Simulation summary

r²SCAN predicts that La3Mg2Ga (Cmmm) has a ρλ along the worst axis of 35.6 ×10⁻¹⁶ Ω m².
r²SCAN gives SrIrIn3Ga (Pmma) a ρλ along the worst axis of 35.6 ×10⁻¹⁶ Ω m².